Simulation summary

[HSE06] cubic BN, Cr replacing B, net charge +1, total spin 1, approximate point group Td: net spin on all the B atoms = 0.14 electrons, net spin on all the Cr atoms = 1.97 electrons, net spin on all the N atoms = -0.10 electrons
[HSE06 ΔSCF on r²SCAN+rVV10 geometries] α-quartz SiO2(0001) with 9.7 geminal silanols per nm², C atom (in C4H12N, which has no bond to the surface; bonded to 3 H and C; one of 2 alike) of reacted HNEt2 (turned into C4H12N (with H from the slab, with no bond to the surface)), coverage 0.70 per nm² (remark: not checked against measurements; other products may be lower): core-level C 1s binding-energy shift (relative to C bonded to 3 H and C in gaseous HNEt2) = 0.49 eV
[r²SCAN] amorphous indium gallium zinc oxide with an atomic ratio of In:Ga:Zn = 1:3:2, Zn atom (bonded to 5 O; 3.77 Å from the defect) at an O vacancy (charge +2; the missing O was bonded to 2 In, 1 Ga and 1 Zn; nearest metals Zn at 2.2 Å, In at 2.3 Å, In at 2.3 Å, Ga at 2.9 Å and Ga at 3.2 Å) (remark: not checked against measurements; a learned potential made the glass; without the cell's charged background, about 0.2 eV higher per unit of positive charge; with the core hole its sign may differ): initial-state Zn 1s binding-energy shift (relative to its element's mean in the defect-free film) = 0.28 eV, initial-state Zn 1s binding-energy shift (relative to the same atom without the defect) = 0.14 eV
[HSE06] 3C-SiC in F-43m, Fe on Si's site, net spin 4 μB at charge 0 and 5 μB at charge -1: transition level above valence band (0/-1) = 0.97 eV, transition level below conduction band (0/-1) = 1.26 eV
[G0W0@ωB97X-D3(BJ)//ωB97X-D3(BJ)] gaseous CrOF4, name: tetrafluorooxochromium (remark: not checked against measurements): binding energy of occupied level 7 (counted from the highest, with levels of like energy grouped) = 18.2 eV, binding energy of occupied level 8 (counted from the highest, with levels of like energy grouped) = 18.4 eV, binding energy of occupied level 9 (counted from the highest, with levels of like energy grouped) = 32.1 eV, binding energy of occupied level 10 (counted from the highest, with levels of like energy grouped) = 36.9 eV
[ωB97X-D3(BJ)] intermediate of the gas-phase ligand exchange Ti(N(CH3)2)3Cp + AlH3 → TiH(N(CH3)2)3 + AlH2Cp, spin singlet, original and newly formed bonds coexisting: entropy at 298 K and 1 bar relative to the separated reactants = -152.5 J/(mol K), Ti-Al distance (additional bond between the two reactants) = 3.13 Å, Ti-Al Mayer bond order (additional bond between the two reactants) = 0.25, total Hirshfeld charge on the first reactant's atoms = 0.19 e
[DD-RSH-CAM] luzonite-type Ga₀.₇₅Al₀.₂₅As, Mg interstitial defect, alloy with an ordered atomic arrangement (remark: a lower state may be missing; the guest may have taken a host atom's site; this method missed its lab check): transition level above valence band (+2/0) = 1.23 eV, transition level below conduction band (+2/0) = 0.66 eV
[HSE06 on r²SCAN geometries] interstitial Rh atom in borosilicate glass with a B:Si ratio of 4:15, average of the lowest-energy sites of the cells (remark: not checked against measurements; the glass is a bond-switching model): transition level above valence band (+2/+1) = 1.31 eV, transition level above valence band (+1/0) = 4.25 eV, transition level above valence band (0/-1) = 5.33 eV
[r²SCAN with HSE06 band edges] ordered Sc₀.₁₂₅Al₀.₈₇₅N in Cm, #8, Pb replacing Al, alloy with ordered site occupancy, 2a crystallographic site with 4 adjacent nitrogen atoms, 1.91 Å away on average (remark: this method missed its lab check on levels): zero phonon line (hole capture at charge 0) = 3.06 eV, relaxation energy (hole capture at charge 0) = 0.82 eV, mean phonon energy (hole capture at charge 0) = 64 meV, lower bound on the Huang Rhys factor (hole capture at charge 0) = 13.0, classical barrier to nonradiative capture (hole capture at charge 0) = 1.52 eV, emission width at 300 K (hole capture at charge 0) = 0.59 eV
[PW6B95-D3(BJ)//ωB97X-D3(BJ)] pre-reactive complex for the protonolysis reaction BCl₂NH₂ + NH₃ → BCl(NH₂)₂ + HCl in the gas phase, S = 0 (remark: not checked against measurements): enthalpy at 298 K relative to the separated reactants = -28.7 kJ/mol
[BEEF-vdW on rescaled rev-vdW-DF2 geometries] Sc in place of one Ta atom 4.2 Å below the Si-terminated TaSi2(10-12) surface (remark: the same calculation in rev-vdW-DF2 missed its lab check on pure metals): substitution energy (Sc taken from solid Sc, Ta returned to solid Ta) = 0.48 eV
[r²SCAN ΔSCF] cubic Y₂O₃ in Ia3̄, #206, complex formed by an O vacancy and Ca replacing Y, charge +1, on the Y site with 6 O at 2.28 Å, atom: Y with 5 O at 2.16 to 2.28 Å, 2.5 Å from the defect (remark: such values missed their lab check, which had only other elements): core-level Y 3d binding-energy shift (relative to the same site in the perfect crystal) = 0.46 eV, core-level Y 3d binding-energy shift (relative to the mean over Y's sites in the perfect crystal) = 0.44 eV, initial-state part of the Y 3d shift (relative to the same site in the perfect crystal) = 0.52 eV, final-state (screening) part of the Y 3d shift (relative to the same site in the perfect crystal) = -0.06 eV